Calculated properties

With HSE06 ΔSCF on r2SCAN+rVV10 geometries, we obtain for an O atom (bonded to H and C; donating an H bond to O) of intact adsorbed tBuCOOH on hydroxylated m-ZrO2(-111) slab with 4.5 bridge-bonded OH per nm² of surface (adsorbed at an areal density of 0.75/nm²) (remark: not checked against measurements; at best metastable, as a reacted form is lower) a core-level O 1s binding-energy shift (relative to O bonded to H and C in gaseous tBuCOOH) of -1.66 eV.
Calculations on Mg_Au at the (111) CTB in Au (Fm-3m) with r2SCAN (VASP) yield a defect relaxation volume away from the fault, in the bulk-like region of -0.8 Å³.
With harmonic transition-state theory on optB88-vdW//rev-vdW-DF2, we obtain for the surface reaction in which Rh(cod)(Cp)* and O* give Rh(cyclo[CH2CH2CHCHCH2CHCHCH])(Cp)* and OH* on a Rh(100) slab (cod: 1,5-cyclooctadiene) (remark: the same calculation in rev-vdW-DF2 missed its lab check on barriers; a lower path, on which other bonds change too, may exist) a base-10 logarithm of the per-site forward rate constant in s⁻¹ at 200 °C and unit coverages of -2.0, a base-10 logarithm of the per-site forward rate constant in s⁻¹ at 300 °C and unit coverages of 0.6 and a base-10 logarithm of the per-site forward rate constant in s⁻¹ at 400 °C and unit coverages of 2.4.
Calculations on the band of the Si-Cl stretch of Cl bonded to Si (one mode per cell) at the reacting site before the step Cl* + H* → HCl(g) (at the two atoms of one dimer (Si-Cl and Si-H)) on otherwise clean Si0.75Ge0.25(001)-2×1 (simulation cell of 2.4 nm²) with PBEsol (remark: not checked against measurements; rough, from few k-points) yield an IIR per cell (in-plane, x + y) of 47 km/mol.
With r2SCAN on HSE06 geometries, we obtain for ruthenium on the titanium site in rutile TiO2 (charge +3, spin 1/2, about Cs symmetry, nucleus: O with 3 Ti at 1.93 to 2.03 Å, 3.56 Å from the atom with the most spin, mean of 2 alike) (remark: in a test radical the isotropic part was over 25% off the all-electron value) a ¹⁷O isotropic hyperfine coupling constant of -1.72 MHz and an anisotropic ¹⁷O hyperfine coupling constant b (A∥ = a + 2b) of -1.91 MHz.
Calculations on a Ga atom (bonded to 4 O; 3.14 Å from the defect) at an O vacancy holding two H (charge 0; as two H on metals; the missing O was bonded to 2 Ga and 1 Zn; nearest metals Ga at 1.8 Å, Zn at 2.0 Å, Zn at 3.0 Å, Zn at 3.1 Å and Ga at 3.2 Å) in amorphous Ga-Zn-O with Ga:Zn = 1:1 with r2SCAN (remark: not checked against measurements; a learned potential made the glass; includes a lasting rearrangement of the glass; with the core hole its sign may differ) yield an initial-state ΔBE(Ga 1s) vs. the Ga mean in the defect-free film of -0.03 eV and an initial-state gallium 1s core-electron binding energy minus that of the same atom without the defect of -0.02 eV.
Calculations on Ag on Ga's site in beta-Ga2O3 (C2/m) (charge +1, spin 1/2, on the Ga site with 6 O at a mean 2.00 Å, about C1 symmetry, nucleus: O with 2 Ga at 1.85 to 1.95 Å and 1 Ag at 2.15 Å, with the most spin) with HSE06 yield a ¹⁷O HFC principal value Aii (lowest in magnitude) of -8.85 MHz, a ¹⁷O HFC principal value Aii (second largest in magnitude) of -9.49 MHz, an oxygen-17 hyperfine interaction tensor eigenvalue farthest from zero of -180 MHz and a core contribution to the ¹⁷O Fermi contact term of 48.8 MHz.
Calculations on the ligand transfer F* + SiHCl(CH3)2 → Cl* + SiHF(CH3)2, which hands Cl to a top Pb atom (originally bonded to 7 F) on beta-PbF2 (111) (cell area 1.35 nm²) with HSE06-D3(BJ)//r2SCAN+rVV10 (remark: not checked against measurements) yield an energy of the most strongly bound state found relative to the separated reactants of -1.26 eV.
With RPBE on r2SCAN geometries, we obtain for Li at an Nb site in a-Ni60Nb40 (avg. over sites) (remark: not checked against measurements; a learned potential made the glass; only 2 sites gave a value; sites were chosen for an easy hop of the host's atom) a solute–vacancy binding energy for an adjacent Nb vacancy (positive = attraction) of -0.04 eV and an Em into a neighbouring V_Nb of 0.30 eV.
With r2SCAN+rVV10//rev-vdW-DF2, we obtain for CH3N(CH)CH2(ads) → CH3NCH2(ads) + CH(ads) on Pt(111) (remark: the same calculation in rev-vdW-DF2 missed its lab check) a forward activation barrier from the adsorbed reactant of 1.26 eV.
Calculations on an O vacancy near the interface of SiO2 on Si(111) (0.6 Å into the amorphous SiO2 from interface 1, at a site bonded to 2 Si, Fermi level at the VBM of Si, against O2 molecules) with HSE06 (remark: one site in one model; not checked against measurements) yield an E^f (q = +2) of 6.13 eV, an E^f (q = +1) of 5.88 eV and an E^f (q = 0) of 5.00 eV.
Calculations on polar orthorhombic ZrO2 (space group 29) with cation-site Ga at 12.5% and compensating O vacancies on 3.12% of the O sublattice (epitaxial constraint: polar phase (111), biaxial strain 0%, orientation of lowest energy for this phase, 1 SQS, Zr28Ga4O62) with r2SCAN (remark: not checked against measurements; the best-oriented polar phase is strongly distorted) yield a minimum pseudocubic lattice parameter of 5.045 Å, an intermediate axis length of the pseudocubic unit cell of 5.104 Å and a max(apc, bpc, cpc) of 5.283 Å.
Calculations on the reaction Sn-O + H2O → Sn-OH + H-O of one molecule with one Sn-O bond in SnO2 glass (a single typical 2.05 Å bond between the attacked Sn (bound to 6 O) and the leaving O (bound to 3 Sn, angles to the bond 102° and 130°)) with r2SCAN on r2SCAN+rVV10 geometries (remark: the same calculation in r2SCAN+rVV10 missed its lab check on reaction energies; a learned potential made the glass; other bonds change too; the search is unsure in glasses with a metal; the attacked bond doesn't fully break; includes a lasting rearrangement of the glass) yield a ΔEr with respect to the isolated gas molecule and the empty glass host (exothermic if < 0) of 0.67 eV.
With PBEsol on HSE06 geometries, we obtain for interstitial C (charge -1; spin moment 1 μB; 1.2 Å into the amorphous SiO2 from the interface; nearest its centre are C at 0.0 Å, O at 1.3 Å and O at 1.3 Å) in a stack of 4H-SiC(1-100) with an overlayer of SiO2 (remark: atoms' shifts narrowly missed their lab check; one small model of the interface) an initial-state Si 2p binding energy shift due to the defect, for a single atom 2.8 Å from the defect centre of -0.25 eV, an initial-state O 1s binding energy shift due to the defect, for a single atom 2.9 Å from the defect centre of -0.15 eV, an initial-state O 1s binding energy shift due to the defect, for a single atom 3.2 Å from the defect centre of -0.14 eV, an initial-state C 1s binding energy shift due to the defect, for a single atom 3.3 Å from the defect centre of -0.28 eV, an initial-state O 1s binding energy shift due to the defect, for a single atom 3.3 Å from the defect centre of -0.32 eV and an initial-state O 1s binding energy shift due to the defect, for a single atom 3.4 Å from the defect centre of -0.87 eV.
Calculations on AlH(CH3)2* on RuAl(100) (Al-terminated) with 5.6 Cl per nm² pre-adsorbed (A = 1.07 nm²) with rev-vdW-DF2 (remark: the search may have missed a lower arrangement of the layer) yield a shortest Al(adsorbate)–Al(surface) bond length of 2.61 Å, a d_min(Al–Ru), adsorbate Al to surface Ru of 2.72 Å, a d_min(C–Al), adsorbate C to surface Al of 2.23 Å, a d_min(H–Al), adsorbate H to surface Al of 1.70 Å, a longest Al–C bond in the adsorbed species of 2.11 Å and a length of the Al–H bond in the adsorbed state of 1.76 Å.
Calculations on copper on the silicon site in zincblende SiGe (F-43m) (alloy with ordered site occupancy, spin-only moment 1 μ_B at charge state 0, 0 μ_B at charge state -1) with DD-r2SCAN (remark: the spin is unsure; a lower electronic state was found; such values missed their lab check) yield an effective phonon energy ħΩ in charge state 0, along the 0/-1 configuration coordinate of 9 meV, an E_rel (q = -1, from the q = 0 geometry) of 0.21 eV, a SHR in charge state -1, from the geometry of charge state 0 of 16, an effective phonon energy ħΩ in charge state -1, along the 0/-1 configuration coordinate of 13 meV and a FWHM at 0 K of the luminescence from electron capture by a centre of charge 0 of 0.10 eV.